r²SCAN run on TlCu2O2(SeO4)2 (C2/m) finished: shear modulus of elasticity = 15.4 GPa, modulus of elasticity = 38.1 GPa, ν = 0.23, calculated density = 4.81 g cm⁻³, bulk modulus −V(∂P/∂V) = 21.6 GPa, universal anisotropic index = 1.1
r²SCAN run on KPdZrF7 (Pnna) finished: mean atoms-in-molecules (AIM) charge on K = 0.92 e, mean atoms-in-molecules (AIM) charge on Pd = 1.36 e, mean atoms-in-molecules (AIM) charge on Zr = 2.88 e, mean atoms-in-molecules (AIM) charge on F = -0.74 e
r²SCAN run on Sr2Zn15Ga2 (R-3m) finished: CIELAB lightness L* = 88, CIELAB a* = 0.00, b* value = -2, C* (CIELAB color) = 2
r²SCAN run on IrTeCl2 (C2/m) finished: energy above hull (E_hull) = 28 meV atom⁻¹, atomisation energy per atom = 3.60 eV atom⁻¹, calculated density = 6.87 g cm⁻³, formation energy with SOC = -0.601 eV atom⁻¹
r2SCAN+U+rVV10 run on Cs3MnCl7 (P4/mbm) finished: volume magnetization μ_0M = 0.10 T
r²SCAN run on YPdAu (I4mm) finished: ρλ along the worst axis = 17.6 ×10⁻¹⁶ Ω m²
r²SCAN run on Sc5CBi2Sb (P4/mmm) finished: number of 3d electrons per scandium atom in filled states = 1.8, Sc 3d-band center vs. E_F (occupied states) = -2.47 eV, number of 2p electrons per carbon atom in filled states = 3.5, C 2p-band center vs. E_F (occupied states) = -3.11 eV, number of 6s electrons per bismuth atom in filled states = 1.7, Bi 6s-band center vs. E_F (occupied states) = -11.78 eV
r²SCAN run on Zr3Tc (Immm) finished: wavelength of the reflectance dip = 580 nm, reflectivity at the dip wavelength = 53 %
r²SCAN run on MgScHfS4 (Imma) finished: average Bader volume per Mg atom = 6.5 Å^3, average Bader volume per Sc atom = 10.3 Å^3, average Bader volume per Hf atom = 13.0 Å^3, average Bader volume per S atom = 29.9 Å^3
r²SCAN run on Zr2FeIr (P4/mmm) finished: Zr 4d projected DOS at the Fermi level (states/eV per Zr atom) = 0.44, Fe 3d projected DOS at the Fermi level (states/eV per Fe atom) = 0.39, Ir 5d projected DOS at the Fermi level (states/eV per Ir atom) = 0.50
r2SCAN+U run on Na2Ba6Mn2Ta2O17 (P-3m1) finished: electric field gradient V_zz at Na = -0.41 ×10²¹ V/m², sodium electric field gradient (EFG) asymmetry parameter = 0.00, absolute value of the nuclear quadrupole coupling constant of sodium = 1.03 MHz, frequency of the uppermost Na NQR line = 0.513 MHz, electric field gradient V_zz at Mn = 0.112 ×10²¹ V/m², manganese electric field gradient (EFG) asymmetry parameter = 0.00
r2SCAN with spin–orbit coupling run on Ti4VGa5 (P4/mmm) finished: V orbital moment for magnetization along the c axis = -0.024 μB, V orbital moment for magnetization along the a axis = -0.021 μB
r2SCAN+U run on MnSeO3 (manganese selenite) (P21/c) finished: Néel point = 9.1 K, mean-field transition temperature T_MF = 25 K, Weiss temperature = -46 K [experiment: MnSeO3 (orthorhombic, distorted perovskite type, Pnma): Curie-Weiss temperature = -80 K; MnSeO3 (orthorhombic perovskite, Pnma): Néel temperature = 51 K]
r²SCAN run on SrRuTaO6 (P312) finished: effective mass of electrons = 10.00 m0
r2SCAN+U run on PbCoPuO6 (P-31c) finished: highest spin moment in any atom-centred sphere = 1.34 μB
r²SCAN run on Ti5Nb2 (C2/c) finished: reflectance at 450 nm = 58 %, reflectance at 550 nm = 59 %, reflectance at 633 nm = 60 %, reflectance at 650 nm = 60 %